| Crystal | Space group | Theory | Modulus of rigidity (Hill average) [GPa] | VRH Young's modulus [GPa] | ν_H | Isotropic aggregate V_P [km s⁻¹] | Transverse sound velocity v_t of the polycrystalline aggregate [km s⁻¹] | θ_D from the mean sound velocity [K] |
|---|---|---|---|---|---|---|---|---|
| PbSnSSe | Cm | PET-OMat-S (machine-learned potential) | 11.14 | 28.13 | 0.263 | 2.323 | 1.318 | 143.2 |